Calculated properties

| Crystal | System | Method | Remark | Result |
|---|---|---|---|---|
| neutral Sc atom interacting with a neutral Cs atom in vacuum | lowest electronic state found, unrestricted calculation | scalar-relativistic CCSD(T) | unlike r2SCAN's | net number of unpaired spins (1 Å apart) 2; net number of unpaired spins (1.4 Å apart) 2 |
| wurtzite AlN with Gd on 33.3% of the cation sites | (0001) film at 0% biaxial strain, one quasi-random Al32Gd16N48 cell, uniform polarization reversal through the layered hexagonal structure | DFT-LDA | the same calculation in r2SCAN+rVV10 missed its lab check; real films switch at far lower fields | intrinsic coercive field from the path's steepest slope (forward) 31.8 MV/cm; intrinsic coercive field from the path's steepest slope (backward) 32.3 MV/cm |
| H2SO4 attack on a Si(OSiH3)3-OH cluster representing SiO2 with Si–O bond rupture in aqueous medium | 3 extra explicit H2O, [preassociated etchant] = 1 M, associative mechanism | r2SCAN-D4/SMD//B3LYP-D4 | this method missed its lab check; the change with temperature is unreliable | log10 of the Eyring rate per bond in s⁻¹ (80 °C, 1 mol/L of preassociated etchant) -0.3; log10 of the Eyring rate per bond in s⁻¹ (160 °C, 1 mol/L of preassociated etchant) 0.2 |
| the reaction Al(CH3)2Cl* → Al(CH3)2* + Cl* on Al/Sc-terminated Al3Sc(111) | - | r2SCAN+rVV10//rev-vdW-DF2 | this method puts whole depositions too far uphill | reaction energy (each species adsorbed separately) -0.20 eV |